Tl3Bi3NpS8 [R-3m] by r²SCAN+rVV10 -> theoretical electronic band gap 0.9 eV
Y4Ni2Ag5 [P2/m] by r²SCAN -> shear modulus 22.5 GPa, E 61.3 GPa, Poisson's ratio 0.36, crystallographic density Dx 7.24 g/cm³, bulk modulus −V(∂P/∂V) 74.8 GPa, universal anisotropy factor AU 0.98
SrBiCuS3 [Pnma] by r²SCAN -> theoretical minimum direct band gap 1.29 eV, theoretical fundamental gap including spin–orbit effects 0.76 eV
Cs2NpPu2Se6 [C2/m] by r²SCAN+rVV10 -> magnetic moment per atom 1.2 μ_B/atom
SrSeS2 [C2/c] by HSE06 -> theoretical minimum direct band gap 1.67 eV, theoretical fundamental gap including spin–orbit effects 1.65 eV
HfZr2Ni2AuZn3 [Amm2] by r²SCAN -> volume 16 Å³ per atom
KBi3O4Cl2 [Amm2] by r²SCAN -> average electron effective mass 0.60 m0
ScIrGaAl4 [P4/mmm] by r²SCAN -> Im ε_inter at ħω = 0.5 eV 30, Im ε_inter at ħω = 0.75 eV 24, Im ε_inter at ħω = 1 eV 22, Im ε_inter at ħω = 1.25 eV 21, Im ε_inter at ħω = 1.5 eV 19, Im ε_inter at ħω = 2 eV 19
Y13Co2 [P-1] by r²SCAN -> d ln μ/d ln V of the magnetic moment μ 0.53, bulk modulus −V(∂P/∂V) 38.8 GPa
LiLaMg11 [C2/m] by r²SCAN -> enthalpy of formation -0.1 eV per atom
YRhSn [P-62m] by r²SCAN -> average imaginary part of the interband relative permittivity (800–2500 nm) 20
K4CoIr3S8 [R-3m] by r²SCAN shifted to the HSE06 gap -> index of refraction at 589 nm for light polarized perpendicular to the c-axis 3.49, n (E ∥ c, λ = 589 nm) 2.57
Gd5Ru2 [C2/c] by r²SCAN -> stiffness coefficient c11 86.4 GPa, stiffness coefficient c12 43.3 GPa, stiffness coefficient c13 45.5 GPa, stiffness coefficient c22 85.5 GPa, stiffness coefficient c23 49.2 GPa, stiffness coefficient c33 88.6 GPa
TiGe2O6 [C2/c] by r²SCAN -> number of 3d electrons per titanium atom in filled states 1.9, occupied Ti 3d band center relative to the valence band maximum -2.89 eV, number of 4s electrons per germanium atom in filled states 0.5, occupied Ge 4s band center relative to the valence band maximum -7.11 eV, number of 4p electrons per germanium atom in filled states 0.9, occupied Ge 4p band center relative to the valence band maximum -3.91 eV
Sm3Ga [Pm-3m] by r²SCAN -> compression modulus 49 GPa
CoNiB2 [Amm2] by r²SCAN with spin–orbit coupling -> μ_orb of Co (spins ∥ c) 0.011 μ_B, orbital magnetic moment of cobalt with spins along the a axis 0.005 μ_B
PrNdH2I4 [P-6m2] by r²SCAN+rVV10 -> shortest Nd–H bond length 2.38 Å, shortest Pr–H bond length 2.38 Å, shortest Nd–I bond length 3.21 Å, shortest Pr–I bond length 3.23 Å
Pr8C8Cl5 [P2_1/c] by r²SCAN -> partial DOS of Pr 5d states at EF per eV and Pr atom 0.42, partial DOS of C 2p states at EF per eV and C atom 0.19, partial DOS of Cl 3p states at EF per eV and Cl atom 0.023
Sc2HfAl9 [P4/mmm] by r²SCAN (remark: metallic, and in good metals electrons carry most of the heat) -> κel at room temperature from the Wiedemann–Franz relation 78 W/(m·K), Pugh's ductility index (B/G) 1.30, speed of longitudinal sound waves 6.96 km s⁻¹, transverse elastic wave velocity vt 4.29 km s⁻¹, mean sound velocity vm 4.73 km s⁻¹, characteristic Debye temperature Θ 548 K, theoretical minimum κL 1.3 W/(m·K)
SrMgAu2Zn2 [P-3m1] by r²SCAN -> shortest Au–Zn bond length 2.59 Å, shortest Mg–Zn bond length 2.92 Å, shortest Sr–Au bond length 3.40 Å
Na2Zn(SO4)2·4H2O [P2_1/c] by r²SCAN shifted to the HSE06 gap -> n(0) 1.53, electronic dielectric constant 2.34, refractive index at 589 nm 1.54, birefringence Δn at long wavelengths 0.010, birefringence Δn at 589 nm 0.011, νd 84 [experiment: refractive index 1.508 (at 589 nm, least principal value)]
Y3AlSe2 [Immm] by r²SCAN+rVV10 (remark: metallic, and in good metals electrons carry most of the heat) -> Pugh's ductility index (B/G) 1.59, speed of longitudinal sound waves 5.10 km s⁻¹, transverse elastic wave velocity vt 2.98 km s⁻¹, mean sound velocity vm 3.31 km s⁻¹, characteristic Debye temperature Θ 337 K, theoretical minimum κL 0.72 W/(m·K)
Sc2Ru3Al [Cmmm] by r²SCAN (remark: metallic, and in good metals electrons carry most of the heat) -> κel at room temperature from the Wiedemann–Franz relation 50 W/(m·K), Pugh's ductility index (B/G) 2.48, speed of longitudinal sound waves 5.83 km s⁻¹, transverse elastic wave velocity vt 2.99 km s⁻¹, mean sound velocity vm 3.35 km s⁻¹, characteristic Debye temperature Θ 402 K, theoretical minimum κL 1.1 W/(m·K)
Cu5NiCl12 [C2/m] by r²SCAN+U+rVV10 -> magnetic moment per atom 0.0 μ_B/atom